First-principles data

Calculations on monoclinic HfWO5 (space group C2/m, no. 12) (Cm chemical order, 86% hetero-pairs) with DFT (PBEsol) (remark: doubtful) yield a directionally averaged hole effective mass (harmonic mean) of 2.216 m₀. With PBEsol+DMFT, we obtain for cubic Zr6CuSn (space group Pm-3, no. 200) a largest long-lived d-shell local moment in the paramagnetic state of 0.000 μB, a max. d-shell μ_inst of 0.442 μB and a quasi-particle mass in units of the bare band mass of 1.000. Calculations on SrCaTi2O6 (space group Pmn21) (on the lattice of SrCaZr2O6) with r2SCAN meta-GGA yield a theoretical smallest valence-to-conduction band gap at the same k-point of 3.001 eV. Calculations on KIrSe2 (space group P-3m1) with DFT (PBEsol) yield an elastic modulus C13 of 33.96 GPa, an elastic modulus C33 of 84.59 GPa, an elastic modulus C44 of 27.57 GPa, a Voigt-Reuss-Hill Poisson ratio ν_VRH of 0.269, a longitudinal wave velocity of the polycrystalline aggregate of 3.911 km/s and a S-wave velocity of the polycrystalline material of 2.200 km/s. Calculations on orthorhombic ordered In0.8Al0.2P0.6Sb0.4 (space group Imm2, no. 44) (cell parameters taken from In4AlAs3Sb2) with r2SCAN meta-GGA yield a bulk modulus K of 44 GPa. With HSE06+D3(BJ), we obtain for triclinic C4H6O2Se2 (space group P-1, no. 2) a theoretical energy gap of 2.79 eV. With r2SCAN meta-GGA, we obtain for PbNiBiF (space group P4/nmm) (+1.5% uniaxial strain along [001]) a reflectivity R(λ = 589 nm) of 48.63 %, a refractive index at 589 nm of 3.061, an optical extinction coefficient at a wavelength of 589 nm of 2.709, a refractive index at 193 nm of 1.001 and an optical extinction coefficient at a wavelength of 193 nm of 1.750. With MVS, we obtain for tetragonal Ni3Pt4Cu (space group P4/mmm, no. 123) a D(E) averaged from about 0.2 eV below to about 0.2 eV above EF of 1.084 states/eV per atom, a spin polarization near the Fermi level of -69.67 % and a largest on-site spin moment of 0.937 μB. Calculations on monoclinic C2H6Mg (space group P21/c, no. 14) with HSE06+BSE yield a refractive index n at 589 nm with electron-hole interaction of 1.919. With HSE06 hybrid DFT, we obtain for trigonal Ta3Co7MoAl (space group P3m1, no. 156) (remark: doubtful) a V/N of 13.8 Å3/atom. With r2SCAN meta-GGA, we obtain for tetragonal Ag2Li2TiS4 (space group I-42m, no. 121) (-1% strain applied along the [001] axis) a theoretical smallest valence-to-conduction band gap at the same k-point of 2.288 eV. With DFT (PBEsol), we obtain for BaBi2HfO6 (space group R3) a wavenumber of the lowest-lying optical phonon at the Brillouin zone centre (negative if imaginary) of 83.25 cm^-1, an average high-frequency dielectric constant of 5.866, a long-wavelength index of refraction (isotropic average) of 2.422 and an optical birefringence (extraordinary minus ordinary) of -0.088. With WC, we obtain for O3-sodium cobalt oxide (-1% strain applied along the [1-100] axis) a total energy per atom referenced to zero strain of 0.799 meV/atom and an axial stress under uniaxial loading (tensile positive) of -2.752 GPa. With PET-OMAD-S (machine-learned potential), we obtain for cubic V3InN (space group Pm-3m, no. 221) a V/N of 12.5 Å3/atom. With SCAN, we obtain for a two-dimensional (2D) nanosheet of HfSn2S6 (both in-plane lattice constants changed by +2.4%) an E_vac − E_VBM of 7.13 eV. With DFT (PBEsol), we obtain for tetragonal Hf2Ti2MoIr3 (space group I-4m2, no. 119) ((001) plane strained biaxially by +0.5%) a total energy per atom referenced to zero strain of 0.912 meV/atom and an average in-plane stress (tensile positive) of 1.921 GPa. Calculations on HfTa4N4 (space group I4/m) with DFT (PBEsol) yield a formation enthalpy of -1.20 eV atom⁻¹. Calculations on Fe6CoAl (space group P4/mmm) with PBEsol+DMFT yield a largest long-lived d-shell local moment in the paramagnetic state of 2.109 μB and a max. d-shell μ_inst of 2.479 μB. With MACE-MPA-0 (machine-learned potential), we obtain for monoclinic Ga2AlB2As5 (space group Cm, no. 8) (Cm chemical order, 50% hetero-pairs) a total energy minus that of the Cm configuration in which 42% of pairs are unlike of -0.384 meV/atom. Calculations on trigonal TaWSSe3 (space group P-3m1, no. 164) (P = 8 GPa) with DFT-LDA yield a V/N of 17.7 Å3/atom. Calculations on CaPb2S3 (space group P-3m1) with r²SCAN+SOC yield a directionally averaged hole effective mass (harmonic mean) of 0.231 m₀. With DFT (PBEsol), we obtain for trigonal Ge2Sn4Se5Te (space group P3m1, no. 156) a formation enthalpy of -0.34 eV atom⁻¹. Calculations on rhombohedral CdMn3Se2Te2 (space group R3m, no. 160) with DFT-LDA (remark: not the ground state) yield a magnetic moment of 1.85 μB per atom. With r2SCAN meta-GGA, we obtain for hexagonal ordered Si0.5Ge0.5 (space group P63mc, no. 186) a bulk modulus K of 84 GPa.